First-principles data

Calculations on the reaction RuOF4* → RuOF3* + F* on Ru(0001) precovered with 11.8 F per nm² (1.02 nm² cell) with RPBE//rev-vdW-DF2 yield an E_TS relative to the gas-phase reactant of 3.53 eV.

Calculations on bond scission HCOOH* → HCOO* + H* on Mo(110) bearing 1.1 coadsorbed toluene per nm² (periodic surface cell of 1.75 square nanometres) with rev-vdW-DF2 (remark: this method missed its lab check on clean surfaces' barriers; any barrier to entering the layer is left out) yield an E_TS relative to the gas-phase reactant of -1.15 eV.